Calculated properties

HSE06 with spin-orbit coupling gives TlBiO2 in Pm a HSE06 Rashba coefficient α$_{R}$ at the CBM of 0.91 eV Å, a uniaxial spin fraction at the CB edge (HSE06) of 78 %, an overall single-axis fraction of the CBM spin texture (HSE06) of 70 %, a valence-band-edge valley splitting calculated with HSE06 of 0.000 meV and a difference between the minimum direct gap and the fundamental gap (HSE06+SOC) of 0.60 eV.